DFT results

r²SCAN predicts that Mg3Ni5PdSb3 (Imm2) has a crystallographic density D$_{x}$ of 7.850 g cm⁻³, an average nearest-neighbor distance of 2.631 Å, a unit cell dimension a of 4.355 Å, a b-axis length of 13.06 Å, a unit-cell edge length c of 6.233 Å and a mean nearest-neighbour (NN) distance of palladium for a coordination number of 8 of 2.720 Å.
rVV10 gives In$_{3}$GaSe$_{2}$S$_{2}$ (R3m) (uniaxially strained by -1.5% along [11$\bar{2}$0]) a strain energy E$_{s}$ of 1.205 meV atom⁻¹ and an axial stress under uniaxial loading (tensile positive) of -0.942 GPa.
HSEsol gives FrLuS$_{2}$ (P6$_{3}$/mmc) a calculated band gap of 2.87 eV.
HSE predicts that YInN2 (Pmn21) has a calculated minimum direct energy gap of 2.166 eV.
GGA-PBEsol predicts that ScAu$_{5}$Si (P4/mmm) has a frequency of the lowest Γ-point optical mode (negative values denote imaginary frequencies) of 55.88 cm^-1, a basal-plane resistivity due to electron-phonon scattering at 300 K of 16.31 micro-ohm cm, a c-axis ρ$_{e}$-ph at 300 K of 17.88 micro-ohm cm, a λ$_{ep}$ of 0.484 and an electron mean free path λ (300 K) of 6.628 nm.
r²SCAN predicts that stannite copper cadmium germanium sulfide has a C33 of 94.84 GPa, a C44 of 40.33 GPa, a ν$_{VRH}$ of 0.329, a polycrystalline longitudinal sound velocity of 5.031 km s⁻¹, a speed of sound (shear waves, polycrystal) of 2.538 km s⁻¹ and a Debye characteristic temperature from elastic data of 313.2 K.
rSCAN gives Rh$_{3}$Sn (I4/mmm) a DOS within ~0.2 eV of E$_{F}$ of 1.271 states/eV per atom, a mean carrier speed at the Fermi energy of 2.147 10⁵ m/s and an energy per atom referenced to the P63/mmc structure of 3.51 meV atom⁻¹.
GGA-PBEsol gives CaSeO4 (Pmn21) a static k value of 7.5.
PBEsol+DMFT predicts that NiAu (P4/nmm) (2 GPa) has a maximum dynamically screened moment of a d shell in the paramagnetic state of 0.405 μ_B, a max. instantaneous d moment of 1.030 μ_B and a mass enhancement factor of 2.679.
AM05 gives GaAl4P5 (I-4) (remark: doubtful) an effective mass of electrons of 0.33 mₑ.
RPA@r2SCAN gives RhIrAl2 (Fm-3m) an E$_{form}$ of -1.05 eV per atom.
r²SCAN gives TiAuGa (F-43m) an effective mass of electrons of 0.81 mₑ.
r²SCAN gives HgZn$_{4}$SeTe$_{4}$ (Cm) (biaxially strained by -0.75% in the (001) plane) a strain energy E$_{s}$ of 0.694 meV atom⁻¹ and an average in-plane normal stress (+ tensile, − compressive) of -0.523 GPa.
WC gives Hf$_{3}$ZrN$_{4}$ (Pmm2) a calculated band gap of 0.00 eV.
GGA-PBEsol gives CdMgZn$_{2}$Te$_{4}$ (I$\bar{4}$) (remark: without LO-TO splitting) a highest-frequency Γ mode without LO–TO splitting of 247 cm^-1.
DFT-LDA gives CaNi$_{2}$P$_{2}$ (I4/mmm) a V/N of 13.4 A^3/atom.
MACE-MPA-0 (machine-learned potential) gives La2InCu (Fm-3m) a B$_{0}$ of 48 GPa.
r²SCAN predicts that ZnSc$_{2}$SeTe$_{3}$ (P1) (remark: without LO-TO splitting) has a highest-frequency Γ mode without LO–TO splitting of 273 cm^-1.
r2SCAN+SOC gives Rb$_{4}$ZnSb$_{2}$ (R$\bar{3}$m) a V/N of 47.7 A^3/atom.
GGA-PBEsol predicts that Cu$_{5}$Ga (Cmmm) has a V/N of 11.8 A^3/atom.
Measurements on unstrained ZnS (2H, P63mc) find a band gap of 3.91 eV (2 K, gap at Gamma). M05-2X gives wurtzite zinc sulfide (P6$_{3}$mc) (uniaxially strained by -1.5% along [1$\bar{1}$00]) a calculated band gap of 5.76 eV.
PET-OMAD-S+D3(BJ) (machine-learned potential) predicts that AlPS$_{2}$Se$_{2}$ (C2) (remark: doubtful: it relaxed to a cell whose proportions differ from the given one's by over 8%) has a V/N of 21.9 A^3/atom.
GGA-PBEsol predicts that CuSbS (Pmn21) has a Debye characteristic temperature from elastic data of 246.2 K.
SevenNet-0 (machine-learned potential) gives NbW$_{3}$ (Immm) (4 GPa) a frequency of the lowest Γ-point optical mode (negative values denote imaginary frequencies) of 80.45 cm^-1.
PET-OMAD-S (machine-learned potential) predicts that Ga$_{4}$AsP$_{3}$ (Cm) has a B$_{0}$ of 75 GPa.
r²SCAN gives sodium lutetium sulfide (R$\bar{3}$m) (biaxially strained by -3% in the (0001) plane) a frequency of the lowest Γ-point optical mode (negative values denote imaginary frequencies) of 129.1 cm^-1, a direction-averaged optical dielectric constant of 4.966, a long-wavelength refractive index n$_{∞}$ averaged over polarisation directions of 2.229 and a double refraction (n$_{e}$ − n$_{o}$) of -0.282.
PET-OMAD-S (machine-learned potential) predicts that SiGe$_{9}$ (I$\bar{4}$m2) (uniaxially strained by +0.8% along [110]) has a V/N of 22.5 A^3/atom.
r²SCAN predicts that CdHg2Zn2Te5 (Imm2) (remark: without LO-TO splitting) has a highest-frequency Γ mode without LO–TO splitting of 177 cm^-1.
GGA-PBEsol gives FrYO2 (P63/mmc) a frequency of the lowest Γ-point optical mode (negative values denote imaginary frequencies) of 33.81 cm^-1, a direction-averaged optical dielectric constant of 4.492, a long-wavelength refractive index n$_{∞}$ averaged over polarisation directions of 2.119 and a double refraction (n$_{e}$ − n$_{o}$) of -0.062.
r²SCAN gives Ru$_{2}$PtAl$_{3}$ (Cmmm) (4.5 GPa) a DOS within ~0.2 eV of E$_{F}$ of 0.214 states/eV per atom.
r2SCAN+rVV10 predicts that MoPbO$_{2}$ (C2/m) has a net magnetization of 0.00 μB per atom.
In experiments on unstrained Zn2SiO4 (willemite), the refractive index is 1.691 (natural mineral). HSE06+BSE predicts that zinc silicate (I$\bar{4}$2m) (uniaxially strained by -0.5% along [001]) has a refractive index n at 589 nm with electron-hole interaction of 1.823.